Computed values

Calculations on a surface Ta atom (bonded to 5 N, and to F of the adsorbate; 0.5 Å below the adsorbate-free surface's top heavy atom; one of 2 alike) beside reacted XeF2 (split into Xe (on Ta) and 2 × F (on Ta)) on bare cubic TaN(100), distorted (coverage 0.65 per nm²) with r2SCAN ΔSCF on r2SCAN+rVV10 geometries (remark: its lab check passed, but had no case like this; the thin slab distorts; the surface is metastable, as it has a lower form; the slab is probably too thin, so it may be 0.4 eV off; its calibration, in a metal, may not carry over; other products may be lower) yield a Ta 4f7/2 core-level binding energy (CLBE, Fermi-level reference, aligned to one measured peak) of 24.33 eV.
With HSE06 ΔSCF on r2SCAN+rVV10 geometries, we obtain for a Ta atom (bonded to 5 Cl, and to O of the surface) of intact adsorbed TaCl5 on α-cristobalite SiO2(101) with 2.4 OSiMe3 and 2.4 OH per nm² (coverage 0.61 per nm²) (remark: its lab check passed, but had no case like this; one of several forms of this termination; its calibration, in a metal, may not carry over; less sure, as electrons probably drifted into a level that the hole pulls down; less sure for a transition metal in a compound) a BE(Ta 4f7/2) relative to E_vac of the surface prior to adsorption (single-line experimental calibration) of 32.24 eV.
With PBEsol ΔSCF on r2SCAN+rVV10 geometries, we obtain for a surface Ta atom (bonded to 10 Ta, and to Cl and Al of the adsorbate; 0.1 Å above the adsorbate-free surface's top heavy atom) beside reacted AlCl3 (split into Al (on Ta) and 3 × Cl (on Ta)) on Ta(110) (clean surface) (θ = 0.81 nm⁻²) (remark: its lab check passed, but had no case like this; other products may be lower) a Ta 4f7/2 core-level binding energy (CLBE, Fermi-level reference, aligned to one measured peak) of 22.10 eV and a Ta 4f7/2 binding energy shift relative to the substrate peak of 0.54 eV.